DFT results

According to HSE06, O_i near SiO₂ on polar-face 4H-SiC (model 3) (1.0 Å deep in amorphous SiO₂, counted from interface 1 (Si face (0001) of 4H-SiC), coordinated by 2 Si at charge 0, by 2 Si at charge -2) (remark: one site in one model; one charge is only metastable; the defect moves or rebonds away from this site; this method missed its lab check) has a transition level above valence band of 4H-SiC (0/-2) of 3.66 eV, a transition level below conduction band of 4H-SiC (0/-2) of -0.52 eV, a transition level above valence band of amorphous SiO2 (0/-2) of 6.21 eV and a transition level below conduction band of amorphous SiO2 (0/-2) of 1.26 eV.